{"formula": "Lu3Al2F15", "sg": "No. 2", "xc": "r2SCAN, of the electrons alone, at long wavelengths", "optical index n": 1.422, "birefringence": 0.007}
{"formula": "BaZn(BO3)F", "sg": "No. 174", "xc": "r2SCAN, of the electrons alone, at long wavelengths", "optical index n": 1.703, "birefringence": 0.045}
{"formula": "CsSrAsO4", "sg": "No. 63", "xc": "r2SCAN, of the electrons alone, at long wavelengths", "optical index n": 1.706, "birefringence": 0.048}
{"formula": "ferroelectric perovskite CdTiO3", "sg": "No. 33", "xc": "r2SCAN, of the electrons alone, at long wavelengths", "optical index n": 2.479, "birefringence": 0.056}
{"formula": "Cd2SbSe2I3", "sg": "No. 160", "xc": "r2SCAN, of the electrons alone, at long wavelengths", "optical index n": 2.832, "birefringence": 0.877}
{"formula": "Ac2Zr3O9", "sg": "No. 13", "xc": "r2SCAN, of the electrons alone, at long wavelengths", "optical index n": 2.084, "birefringence": 0.027}
{"formula": "SrMgGe", "sg": "No. 62", "xc": "r2SCAN, of the electrons alone, at long wavelengths", "optical index n": 4.010, "birefringence": 0.329}
{"formula": "ZnO2", "sg": "No. 205", "xc": "r2SCAN, of the electrons alone, at long wavelengths", "optical index n": 1.947, "birefringence": 0.000}